Calculated properties

crystal  case  functional  remark  maximum power factor per unit relaxation time (PF/τ) at room temperature [×10¹⁰ W/(m K² s)]  maximum power factor per unit relaxation time (PF/τ) at 600 K [×10¹⁰ W/(m K² s)]  maximum power factor per unit relaxation time (PF/τ) at 900 K [×10¹⁰ W/(m K² s)]
open-framework elemental silicon (Si24)  holes  r2SCAN with spin–orbit coupling  The undoped crystal's own electrons and holes change the coefficient by 10 μV/K or more up to 10¹⁹ per cm³ at 900 K, and the second set's often at heavier doping and lower temperature too. Those values hang on the gap, and on giving electrons and holes the same relaxation time. r2SCAN usually makes a gap too narrow. HSE06 gives these bands a gap of 1.03 eV  4.5  12  20